{"compound": "amorphous InGaZnO₄", "system": "In atom (bonded to 5 O at 2.05 to 2.18 Å), defect-free, quenched sample 5", "method": "DFT-r2SCAN", "remark": "such values missed their lab check, which had only other elements; a learned potential made the glass", "quadrupole coupling C_Q of ¹¹⁵In [MHz]": -99, "field-gradient asymmetry η": 0.54}